[PBEsol] LaHfP₂ (R3̄m): Debye temperature from elastic constants = 354.4 K
[LDA] PtSiP₂ (P4̄m2): Debye temperature from elastic constants = 317.9 K
[PBEsol] ordered Mg₀.₆Zn₀.₄O (R3̄m): Debye temperature from elastic constants = 675.2 K
[PBEsol] ZnAu₂GeS₂Se₂ (C2): Debye temperature from elastic constants = 159.4 K
[SevenNet-l3i5 (machine-learned potential)] Cs₂WO₂S₂ (C2/c): Debye temperature from elastic constants = 91.39 K
[HISS] CaAg₂SiSe₄ (I222): Debye temperature from elastic constants = 171.7 K
[HSE06] Ir₂PdMg₃ (Cmmm): Debye temperature from elastic constants = 355.6 K
[PBEsol] La₂Pd₂O₃N (Fmmm): Debye temperature from elastic constants = 385.2 K
[PET-MAD-S 1.6 (machine-learned potential)] Rb₂CuAgZn₂Se₄ (C2/m): Debye temperature from elastic constants = 141.7 K
[PBEsol] Hf₂GaC (R3̄m): Debye temperature from elastic constants = 387.3 K
[r2SCAN] Sr₂Pd₃ (Immm): Debye temperature from elastic constants = 221.1 K
[r2SCAN] CaAl₂C₂ (P3̄m1): Debye temperature from elastic constants = 868.5 K
[PBEsol] PtAuAgZn (P4mm): Debye temperature from elastic constants = 235.2 K
[PBEsol] SbB₃O₆ (C2): Debye temperature from elastic constants = 446.4 K
[PBEsol] BaVSbO₆ (P312): Debye temperature from elastic constants = 360.5 K
[PBEsol] CsNa₂BN₂ (I4/mmm): Debye temperature from elastic constants = 316.4 K